First-principles data

## reaction Sc(Cp)* → Sc(cyclo[CCHCHCHCH])* + H* on Al/Sc-terminated Al3Sc(111)
rev-vdW-DF2 results
remark: this method puts whole depositions too far uphill
reaction energy (each species adsorbed separately): 0.12 eV